DFT results

Formula & Space group & System & Theory & Result \\
\hline
cubic V$_{2}$MoFe & Fm$\bar{3}$m, no. 225 & substitutional ruthenium impurity at the iron site (Ru$_\text{Fe}$), 1 in 8 & HSE06 & substitution energy -2.07 eV \\
monoclinic TlHfSe$_{2}$Cl(100) surface & P2$_{1}$/m, no. 11 & 8.2 Å film & HSE12 & ionisation energy 6.23 eV \\